Simulation summary

## Ti3GaC (P4/mbm), (101) surface, 11.8 Å film
LDA results
remark: doubtful: it includes the strain energy of another functional's geometry
surface energy: 2.90 J/m²

## W7Mo5 (C2/m), (100) surface, 20.0 Å film
HSE06 results
work function: 4.68 eV

## SrScCuTe3 (P21/m), (010) surface, 6.3 Å film
LDA results
ionization energy: 4.58 eV

## monoclinic Sn2GeS2Se4 (C2/m, #12)
LDA results
hole mass (harmonic mean over directions): 0.503 m_e

## trigonal CdCo2F6 (10-11) surface (P-31m, #162), 13.2-Å-thick slab
BLYP results
largest spin moment on one atom: 2.657 μB

## trigonal SrPtTeO6 (11-20) surface (P312, #149), 10.5-Å-thick slab
LDA results
remark: doubtful: it includes the strain energy of another functional's geometry
surface energy: 1.72 J/m²

## orthorhombic VTe5 (Cmcm, #63)
rVV10 results
formation energy: -0.06 eV per atom

## hexagonal TiPdGe (11-20) surface (P63mc, #186), 6.3-Å-thick slab
PBEsol results
calculated band gap: 0.00 eV